layered hexagonal polymorph of ZnO (kept unbuckled) with lithium on 8.33% of the metal sites and 4.17% of the oxygen sites vacant for charge balance, fully relaxed Zn$_{44}$Li$_{4}$O$_{46}$ supercell, one special quasi-random structure by r2SCAN+rVV10 (remark: the same calculation in HSE06 missed its lab check) -> theoretical band gap (counting any defect levels) 1.10 eV
Ge-substituted Pca2₁ Hf$_{0.75}$Zr$_{0.25}$O$_{2}$, 3.12% of cation sites, zero stress, single Hf$_{23}$Zr$_{8}$GeO$_{64}$ SQS, lowest-energy unconstrained switching path found, 32 f.u. reversed by HSE06 on r2SCAN+rVV10 geometries -> theoretical band gap (at the transition state) 6.04 eV